Calculated properties

rev-vdW-DF2//r²SCAN+rVV10 run on amorphous SiO2 with 4.1 OH/nm², tetrakis(tert-butoxo)hafnium adsorbed on a full inhibitor layer of bis(dimethylamino)dimethylsilane (bound by SiMe2(NMe2)2 + H* → SiC4H12N* + C2H7N; 2.1 per nm²), 1.45 nm² surface unit cell (remark: not checked against measurements; crowded by its periodic images; one patch of a glass that a learned potential made; the slab has a lower form) finished: molecular adsorption energy (negative if bound) = -0.86 eV
rev-vdW-DF2//r²SCAN+rVV10 run on bare Ru(0001), bis(ethylcyclopentadienyl)ruthenium adsorbed on a full inhibitor layer of 3-hexyne (bound by hexyne → C6H9* + ½ H2; 3.2 per nm²), 1.57 nm² cell (remark: not checked against measurements) finished: molecular adsorption energy (negative if bound) = -0.66 eV
r²SCAN+rVV10 run on amorphous Al2O3 with 7.2 OH/nm², MoO2Cl2 adsorbed on a full inhibitor layer of hexamethyldisilazane (bound by SiMe3(NHSiMe3) + H* → SiC3H9* + SiC3H11N; 2.7 per nm²), 1.11 nm² surface unit cell (remark: not checked against measurements; one patch of a glass that a learned potential made; the slab has a lower form) finished: molecular adsorption energy (negative if bound) = -0.61 eV
r²SCAN+rVV10 run on clean W(110) surface, MoCl5 adsorbed on a full inhibitor layer of trimethoxy(phenyl)silane (bound by SiPh(OMe)3 → SiC9H13O3* + ½ H2; 1.3 per nm²), less one molecule per cell,, 1.48 nm² surface unit cell (remark: not checked against measurements) finished: molecular adsorption energy (negative if bound) = -6.90 eV
RPBE//r²SCAN+rVV10 run on clean TiN(100), MoOF4 adsorbed, 1.16 nm² surface unit cell (remark: not checked against measurements) finished: molecular adsorption energy (negative if bound) = -2.81 eV
HSE06-D3(BJ)//r²SCAN+rVV10 run on amorphous HfO2 with 6.7 OH/nm², B2H6 adsorbed, 1.19 nm² surface unit cell (remark: not checked against measurements; one patch of a glass that a learned potential made) finished: molecular adsorption energy (negative if bound) = -0.64 eV
r²SCAN+rVV10 run on clean Mo(110) surface, diethylzinc adsorbed, 1.12 nm² surface unit cell finished: molecular adsorption energy (negative if bound) = -2.04 eV
HSE06-D3(BJ)//r²SCAN+rVV10 run on amorphous Si3N4 with 4.3 NH2 and 4.3 NH per 100 Å² of surface, benzaldehyde adsorbed, 1.16 nm² surface unit cell (remark: not checked against measurements; one patch of a glass that a learned potential made; the slab has a lower form) finished: molecular adsorption energy (negative if bound) = -0.89 eV
r²SCAN+rVV10 run on bare Cu(111), phenylphosphonic acid adsorbed, 0.88 nm² cell finished: molecular adsorption energy (negative if bound) = -1.43 eV
ωB97M-V//r²SCAN+rVV10 run on hydroxylated m-ZrO2(-111) surface (4.5 bridging OH/nm²), bis(ethylcyclopentadienyl)ruthenium adsorbed on a full inhibitor layer of ethanol (bound by EtOH + OH* → C2H5O* + H2O; 4.5 per nm²), less one molecule per cell,, 1.33 nm² surface unit cell (remark: not checked against measurements) finished: molecular adsorption energy (negative if bound) = -1.06 eV
r²SCAN+rVV10 run on clean RuO2(110), aniline adsorbed, 1.18 nm² surface unit cell (remark: r2SCAN+rVV10's magnetism here may be an artefact) finished: molecular adsorption energy (negative if bound) = -2.50 eV
ωB97M-V//r²SCAN+rVV10 run on amorphous TiO2 with 4.1 OH/nm², dicarbonyl(cyclopentadienyl)(ethyl)ruthenium adsorbed, 1.46 nm² surface unit cell (remark: not checked against measurements; one patch of a glass that a learned potential made) finished: molecular adsorption energy (negative if bound) = -1.04 eV